Simulation summary

MS-PBEl run on Pt3Fe2(010) (Fdd2), 6.5 Å thick film finished: average DOS within approximately ±0.2 eV of the Fermi level = 0.696 states/eV per atom, spin polarisation near the Fermi level = -32.52 %, largest local magnetic moment (spin contribution) = 3.313 μ_B
HISS run on SrSbS2I (P2_1/m) finished: calculated energy band gap = 2.8 eV
r²SCAN run on PtRhRu3 (P3m1), Ga_Pt defect (next to 6 Pt, 3 Rh and 3 Ru), dopant: Ga, 25% finished: average DOS within approximately ±0.4 eV of the Fermi level = 0.997 states/eV per atom
r²SCAN run on LiNbO3-type magnesium titanate (R3c), P_Mg defect, 1 out of 8 finished: lattice constant a = 5.112 Å, unit-cell edge length c = 13.80 Å, ⟨dNN⟩ (dopant site, 6-fold coordination) = 2.081 Å, volume change per atom = 2.154 %
PET-OMat-S (machine-learned potential) run on Nb13Ti3 (Amm2), Sc_Nb defect (site 3 of 7), 1 out of 26 finished: substitutional energy = 0.5 eV
HSE06 run on Ga3AlP2Sb2 (P3m1) finished: calculated energy band gap = 0.0 eV
rev-vdW-DF2 run on InSbS (Cm), isolated sheet, 1L nanosheet finished: formation energy per atom = -0.2 eV/atom
HSE06 run on Al2InN3(010) (Cc), 9.7 Å thick film finished: nearest-neighbor distance averaged over all atoms = 1.887 Å, separation of the film's two opposite outermost atomic planes = 8.054 Å, shortest nearest-neighbor distance = 1.775 Å